Computed values

Q: What does PBEsol give for a neutral Ga-site vacancy in MAX-phase Ti2GaC (32-atom cell)?
A: The density of states within about 0.4 eV of the Fermi energy is 0.473 states/eV per atom.

Task: estimate the PBE result for a neutral Hf-site vacancy (next to 4 C and 2 N) in Hf3CN2 (I4/mmm, #139) (30-atom cell).
Answer: density of states within about 0.4 eV of the Fermi energy 0.228 states/eV per atom